Computed values

## initially clean asymmetric-dimer Si(100)-p(2×2) with H added to a coverage of 3.4 × 10¹⁴ atoms/cm², recoil ejection of SiH from the surface, single 9.649 eV recoil event, entire SiH fragment knocked perpendicularly away from the surface, initially held by 3 Si–Si bonds with its Si atom 1.39 Å lower than the highest atom, lateral cell area 1.18 nm², 0 K
r2SCAN molecular dynamics results
greatest force pulling the SiH back: 4.69 eV/Å
rise of the SiH at the greatest force: 1.14 Å
angle of its flight from the normal (as the SiH comes clear): 44 degrees
kinetic energy of its lateral motion (as the SiH comes clear): 0.60 eV
kinetic energy of its rotation and vibration (as the SiH comes clear): 0.29 eV
kinetic energy of the slab (as the SiH comes clear): 0.66 eV

## hydroxylated monoclinic HfO2(-111), with 2.3 terminal OH and 2.3 bridging OH per nm², C atom (bonded to 3 H and C; one of 2 alike) of intact adsorbed Hf(MeCp)2Me(OMe), coverage 0.76 per nm²
r2SCAN on r2SCAN+rVV10 geometries results
Bader charge of C (ground state): 0.02 e
Bader charge of C (with the core hole, counting its charge): -1.14 e
adsorbate's gain of Bader electrons with the core hole (which overstates the charge transfer): 0.09
range of the initial-state C 1s shifts over the like atoms (highest less lowest): 0.13 eV

## tetragonal ZrO2 in P42/nmc with Y at 12.5% and Si at 6.25% of the cation sites and O vacancies at 3.12% of the O sites for charge neutrality, fully relaxed, single Zr26Y4Si2O62 SQS
DFT-LDA results
remark: not checked against measurements
shortest edge of the pseudocubic cell: 5.055 Å
middle edge of the pseudocubic cell: 5.086 Å
longest edge of the pseudocubic cell: 5.089 Å

## porous organosilica glass (SiCOH) with Me/Si = 2/3 (simulation cell: Si27C18O45H54), reaction Si-CH3 + H2 → Si-H + CH4 of one molecule with one Si-CH3 bond, at one 1.83 Å Si–C linkage selected for a low-energy final state, target Si bonded to 3 O and 1 C, leaving C to 3 H and 1 Si, with Si–C–X angles of 110°, 110° and 111°
r2SCAN+rVV10 results
remark: not checked against measurements; the glass is a bond-switching model
energy of the molecule beside the bond before it reacts (relative to the free gas and the empty glass): 0.28 eV

## gas-phase reaction AlHFCl⁻ → AlFCl + H⁻
ωB97M-V//ωB97X-D3(BJ) results
remark: not checked against measurements
dissociation energy at 0 K: 3.51 eV

## clean (110) surface of molybdenum, MoO2Cl2 adsorbed on a full inhibitor layer of bis(dimethylamino)dimethylsilane (bound by SiMe2(NMe2)2 → SiC6H17N2* + ½ H2; 2.0 per nm²), 1.54 nm² periodic slab, gas held at 10 Pa
transition-state theory on optB88-vdW//r2SCAN+rVV10 results
remark: not checked against measurements; the adsorbed precursor is ionized, so this holds only at about one per cell; with estimated vibrations
log10 of the equilibrium fractional coverage by the intact molecule, ignoring reactions (400 °C): -3.0

## a-Ga2O3, O atom (bonded to 3 Ga; to 4 Ga without the defect; 3.63 Å from the defect) at interstitial H (charge +1; as a hydroxyl; nearest metals Ga at 2.4 Å, Ga at 2.5 Å, Ga at 3.0 Å, Ga at 3.3 Å and Ga at 3.4 Å)
LAK on r2SCAN geometries results
remark: such values missed their lab check; a learned potential made the glass
quadrupole coupling C_Q of ¹⁷O: 2.92 MHz

## second transition state in the aqueous cleavage of the Si-C bond of Si(CH2SiH3)2F-CH2SiH3 (a cluster model of SiC or SiCO) by F⁻, 3 further explicit waters, etchant at 1 mol/L, associative path; at this point: Si-C breaks and 2 H transfers
ωB97M-V/SMD//B3LYP-D4 results
Si-C Wiberg bond order (bond to the leaving group): 0.13
intrinsic atomic orbital charge on the central Si: 1.77 e
intrinsic atomic orbital charge on the leaving C: -1.20 e

## the aqueous cleavage of the Si-N bond of Si(NH2)2(OH)-NHSiH3 (a cluster model of silicon nitride) by HF with H3O⁺, 3 further explicit waters, etchant at 1 mol/L, its parts already together, an alternative to the lowest path found, associative path
ωB97M-V/SMD//B3LYP-D4 results
remark: this method missed its lab check; ωB97M-V's Si-N barriers are far below those from measured etch rates
Gibbs energy barrier at 25 °C (largest rise from the reactants or any minimum reached first): 37.7 kJ/mol

## amorphous 4:2:3 indium-gallium-zinc oxide, O atom (bonded to 3 In; 3.12 Å from the defect) at interstitial H (charge -1; as H on metal; nearest metals In at 1.8 Å, In at 2.0 Å, Ga at 2.8 Å, Zn at 3.3 Å and Zn at 3.4 Å)
HSE06 on r2SCAN geometries results
remark: such values missed their lab check; a learned potential made the glass; usually not the lowest form at this charge; includes a lasting rearrangement of the glass
quadrupole coupling C_Q of ¹⁷O: -3.44 MHz

## gaseous SiI2(CH3)2, p = 10 Pa, p(N2) = 100 Pa
unimolecular rate theory on ωB97M-V//PBE0-D3(BJ) results
remark: this method missed its lab check on main-group rates; faster routes may be missing
log10 of an upper bound on the total one-step unimolecular decomposition rate in s⁻¹ (100 °C): -26.7
log10 of an upper bound on the total one-step unimolecular decomposition rate in s⁻¹ (200 °C): -17.4
log10 of an upper bound on the total one-step unimolecular decomposition rate in s⁻¹ (300 °C): -11.4
log10 of an upper bound on the total one-step unimolecular decomposition rate in s⁻¹ (400 °C): -7.1
temperature at which an upper bound on the total one-step unimolecular decomposition rate reaches 0.01 s⁻¹: 580 °C

## TiSi2(131) surface step SiCl3N(CH3)2(ad) → SiCl2N(CH3)2(ad) + Cl(ad) (Strukturbericht C54, Si/Ti-terminated, cell edges a < b < c)
harmonic transition-state theory on rev-vdW-DF2 results
remark: this method missed its lab check on barriers
log10 of the forward rate constant in s⁻¹ (200 °C): 11.3
log10 of the forward rate constant in s⁻¹ (300 °C): 11.5
log10 of the forward rate constant in s⁻¹ (400 °C): 11.6
log10 of the backward rate constant in s⁻¹ (300 °C, per site at unit coverages): -8.4
log10 of the reaction probability per collision from the gas (300 °C): 0.0

## amorphous In-Ga-Zn oxide (In:Ga:Zn = 2:2:1), O atom (bonded to 2 Ga and 1 Zn at 1.84 to 2.00 Å), defect-free, quenched sample 3
r2SCAN with semicore states results
remark: such values missed their lab check; a learned potential made the glass
quadrupole coupling C_Q of ¹⁷O: 4.18 MHz

## silicon–antimony neutral-atom pair in isolation, spin-polarized (unrestricted), lowest state found
scalar-relativistic r2SCAN results
net number of unpaired spins (2.2 Å apart): 1

## gas-phase reaction Si(CH3)3(N(CH3)2) + SiF(OSiH3)3 → SiF(CH3)3 + Si(OSiH3)3(N(CH3)2), second reactant: a molecular model of a fluoride; surface modeled: silica
PW6B95-D3(BJ)//ωB97X-D3(BJ) results
remark: not checked against measurements
activation enthalpy at 298 K (from separated reactants, singlet path): 65.7 kJ/mol

## distorted cubic TaN(100), bare, with adsorbed NH2, molecular adsorption, coverage 0.65 nm⁻²
r2SCAN+rVV10 results
remark: the thin slab distorts; the surface is metastable, as it has a lower form
net Bader charge on the adsorbate: -0.58 e
work function change on adsorption: -0.12 eV
magnitude of the adsorbate's Hirshfeld spin moment: 0.00 μB

## gas-phase reaction Co(tmeda)Cl2 → CoCl2 + tmeda, tmeda: tetramethylethylenediamine
a collision-limit estimate on PBE0-D3(BJ) with Lindemann falloff results
remark: not checked against measurements
log10 of an upper bound on the rate constant in s⁻¹ (300 °C, in 100 Pa of N2): -0.5

## h-BN (P6_3/mmc), Mo interstitial defect (Mo_i)
HSE06 hybrid DFT results
remark: a lower state may be missing; this method missed its lab check on levels
emission width at 300 K (electron capture at charge +1): 0.47 eV

## the gas-phase ion-pair formation e⁻ + GeF2 → GeF⁺ + F⁻ + e⁻
B2GP-PLYP-D3(BJ)//ωB97X-D3(BJ) results
remark: not checked against measurements
thermochemical threshold energy at 0 K: 9.75 eV

## the aqueous cleavage of the In-As bond of In(OH)2(H2O)-AsH2 (a cluster model of InAs) by acetic acid, 3 further explicit waters, etchant at 1 mol/L, a path on which the metal first binds the new group
ωB97M-V/SMD//B3LYP-D4 results
remark: this method missed its lab check; includes the metal's uptake of water; the metal may hold too few waters
electronic energy of the third intermediate relative to the separated reactants (with the bond whole and a new group other than water on the metal): -52.2 kJ/mol
electronic energy of the product complex relative to the separated reactants: -56.6 kJ/mol

## scandium–yttrium neutral-atom pair in isolation, pair energy minus the sum of the isolated-atom energies, lowest state found
scalar-relativistic PBE0 results
remark: not checked against measurements
interaction energy (1.2 Å apart): 55.62 eV
interaction energy (1.3 Å apart): 36.74 eV
interaction energy (1.4 Å apart): 24.18 eV
interaction energy (1.5 Å apart): 15.73 eV
interaction energy (1.6 Å apart): 10.10 eV
interaction energy (1.8 Å apart): 3.451 eV

## La2RhIn8 intermetallic (P4/mmm), r2SCAN-relaxed structure
HSE06 + Boltzmann transport with a constant mean free path results
remark: the same calculation in r2SCAN missed its lab check; so anisotropic that a polycrystal's value can lie far from the mean
apparent carrier density from the size of the mean Hall coefficient at 295 K: 1.55 ×10²² cm⁻³
Hall mobility at 295 K per nm of mean free path: 2.25 cm²/(V s)

## one Pd atom on free-standing monolayer 1H-MoTe2 with O in place of one Te of the upper face
r2SCAN+rVV10 results
remark: this method missed its lab check
binding energy (at its deepest site, against the free atom, positive if bound): 2.86 eV
energy relative to the free atom (at the transition state for passing through): -1.37 eV
energy relative to bulk Pd (at its deepest site): 1.58 eV
energy relative to bulk Pd (at the transition state for passing through): 3.07 eV
energy relative to an adatom on the pristine sheet (at its deepest site): 0.01 eV
energy relative to an adatom on the pristine sheet (at the transition state for passing through): 1.50 eV

## formation of the SnI2⁺/F⁻ ion pair (cation rearranged) in electron collisions with free SnFI2 molecules
r2SCAN-D4//ωB97X-D3(BJ) results
remark: not checked against measurements
thermochemical threshold energy at 0 K: 8.69 eV

## model 2 of the a-SiO2/a-InGaZnO4 interface with a nearby O vacancy and added Se, 1.2 Å into the a-InGaZnO4 from interface 1
HSE06 hybrid DFT results
remark: one site in one model; the glass itself may hold the carrier; its depth differs with its charge; this method missed its lab check
transition level above valence band of amorphous InGaZnO4 (+2/0): 1.67 eV

## gaseous CHF2, name: difluoromethyl radical
ωB97M-V without VV10//ωB97X-D3(BJ) results
remark: not checked against measurements
mean static electronic polarizability: 2.56 Å³

## monolayer of MoS2, one impact of a neutral 25 eV He atom, incident along the normal, aimed at a point 0.1 Å from the highest Mo atom, on a line that passes 1.77 Å from S at the top and 1.80 Å from S at the top, slab at 0 K
r2SCAN molecular dynamics results
remark: one trajectory, not a mean
kinetic energy of the atoms that stay (at the run's end, after 90 fs): 1.51 eV
gain in potential energy (at the run's end, after 90 fs): 2.27 eV
energy carried off by the damping that stands for the surrounding solid (at the run's end, after 90 fs): 0.00 eV

## amorphous MoO3 slab with a surface OH density of 4.1 per nm², modeling the native oxide on molybdenum, full inhibitor layer of 3-hexyne (bound by hexyne + H* → C6H11*), 1.46 nm² slab cell, inhibitor loading 2.7 molecules/nm²
r2SCAN+rVV10 results
remark: one patch of a glass that a learned potential made
mean length of the C-O bonds to the surface: 1.37 Å
mean Bader charge of a molecule's largest adsorbed fragment: 0.76 e
change in the cell's dipole moment from the uninhibited surface (positive if its positive end points outward): 1.28 e Å

## polar orthorhombic (Pca21) Hf0.5Zr0.5O2 with Nd on 18.8% of the cation sites and compensating vacancies on 4.69% of the O sites, fully relaxed, single Hf13Zr13Nd6O61 SQS
r2SCAN meta-GGA results
remark: the polar phase is strongly distorted
mean static permittivity (at fixed strain): 25.9
static permittivity along the long axis a (at fixed strain): 23.2
static permittivity along b (at fixed strain): 26.4
static permittivity along the polar axis c (at fixed strain): 28.1

## amorphous InGaZnO4, Ga atom (neighbours O at 1.86, 1.87, 1.89, 1.92 and 2.13 Å; nearest metal Ga at 2.88 Å; 2.5 Å from the defect) at interstitial H (charge +1; as a hydroxyl; nearest metals Ga at 2.5 Å, In at 2.6 Å, In at 2.7 Å, In at 2.9 Å and Ga at 2.9 Å)
LAK ΔSCF on r2SCAN geometries results
remark: not checked against measurements; a learned potential made the glass; includes a lasting rearrangement of the glass; without the cell's charged background, about 0.2 eV higher per unit of positive charge
core-level Ga 2p binding-energy shift (relative to its element's mean in the defect-free film): 0.11 eV

## amorphous 1:2:1 indium-gallium-zinc oxide, Ga atom (neighbours O at 1.88, 1.88, 1.92, 2.07 and 2.21 Å; nearest metal In at 3.17 Å; 2.52 Å from the defect) at interstitial H (charge 0; as H on metal; nearest metals Zn at 1.7 Å, Ga at 2.5 Å, Ga at 2.8 Å, Ga at 2.9 Å and In at 2.9 Å)
LAK on r2SCAN geometries results
remark: a learned potential made the glass; the isotropic part lacks core polarization; this form is never the stable one in HSE06
isotropic ⁶⁹Ga hyperfine coupling: -27.4 MHz
principal ⁶⁹Ga hyperfine value (smallest in size): -26.8 MHz
principal ⁶⁹Ga hyperfine value (middle in size): -27.3 MHz
principal ⁶⁹Ga hyperfine value (largest in size): -28.1 MHz

## arsenic–krypton neutral-atom pair in isolation, lowest-energy state found, ratio of the interatomic potential to the unscreened nuclear repulsion
scalar-relativistic r2SCAN results
remark: not checked against measurements
screening function (2.2 Å apart): 0.000307
screening function (2.4 Å apart): 0.000254
screening function (2.6 Å apart): 0.000154
screening function (2.8 Å apart): 9.05e-05
screening function (3 Å apart): 5.15e-05
screening function (3.25 Å apart): 2.37e-05